Computed values

- Bi8SeS5Te6 (Pm): rev-vdW-DF2 ΔE_mix vs. R3m Bi₄Se₃Te₃ and R3m Bi₄S₃Te₃ -2.748 meV per atom